Task: estimate the r2SCAN+rVV10 result for triclinic RbTlHg2Br8 (space group P-1).
Answer: average partial charge on rubidium by Bader partitioning 0.87 e, average partial charge on thallium by Bader partitioning 1.14 e, average partial charge on mercury by Bader partitioning 0.73 e and average partial charge on bromine by Bader partitioning -0.43 e

Task: estimate the DFT (r2SCAN) result for orthorhombic CaPt5P2 (space group Immm).
Answer: average partial charge on calcium by Bader partitioning 1.48 e, average partial charge on platinum by Bader partitioning -0.36 e and average partial charge on phosphorus by Bader partitioning 0.16 e

Q: What does r2SCAN+rVV10 give for orthorhombic Cs2NaScBi2 (space group Ibam)?
A: The average partial charge on cesium by Bader partitioning is 0.68 e, the average partial charge on sodium by Bader partitioning is 0.78 e, the average partial charge on scandium by Bader partitioning is 1.51 e and the average partial charge on bismuth by Bader partitioning is -1.83 e.

Q: What does r2SCAN+rVV10 give for tetragonal Ba4LaS5 (space group I4/m)?
A: The average partial charge on barium by Bader partitioning is 1.39 e, the average partial charge on lanthanum by Bader partitioning is 1.84 e and the average partial charge on sulfur by Bader partitioning is -1.48 e.